Te on O's site in beta-Ga2O3 (C2/m) (charge +2, on the O site with 3 Ga at 1.84 to 1.94 Å, atom: Ga with 5 O at 1.91 to 2.15 Å and 1 Te at 2.53 Å, 2.5 Å from the defect) was studied in DFT (r2SCAN), where its Bader charge of Ga (ground state) equals 1.81 e and its change in the Bader charge of Ga (from the perfect crystal) equals -0.19 e.